We ran DFT-LDA on a Ti₇Hf₂(010) slab (Amm2) (6.8 Å slab) and found that its γ_surf is 2.41 J/m².

We ran DFT (PBE) on the (110) surface of PtInAl (F-43m) (4.4 Å film) and found that its γ_surf is 0.86 J/m².

We ran PET-OMAD-S (machine-learned potential) on an AgInTe₂(100) slab (P4̄2₁m) (11.0 Å slab) and found that its γ_surf is 0.25 J/m².

When an ordered Sb₂Se₀.₅Te₂.₅(010) slab (Cm) (8.5 Å slab) is calculated with DFT (PBE), the γ_surf is 0.21 J/m².

When a Ni₂PAsS₂(001) slab (P2₁) (16.9 Å slab) is calculated with DFT (PBE), the γ_surf is 0.40 J/m².

We ran DFT-LDA on a C49 ZrSi₂(001) slab (9.2 Å slab) (remark: doubtful: it includes the strain energy of another functional's geometry) and found that its γ_surf is 1.83 J/m².

When an anti-Ruddlesden–Popper Ca₄As₂O(100) slab (11.2 Å slab) is calculated with r2SCAN+rVV10, the γ_surf is 1.15 J/m².

Experiment gives Cu (Fm-3m) a mean surface energy of 1.725 J/m² (crystal-vapour). We ran WC on a Cu(110) slab (6.3 Å slab) (remark: doubtful: it includes the strain energy of another functional's geometry) and found that its γ_surf is 1.84 J/m².